Simulation summary

Cu3Ge2Sb5 [I-43m, No. 217]
functional: r²SCAN+rVV10
net magnetic moment: 0.0 μB/atom

GeIr2O5 [P21/c, No. 14]
functional: DFT (r2SCAN)
net magnetic moment: 0.0 μB/atom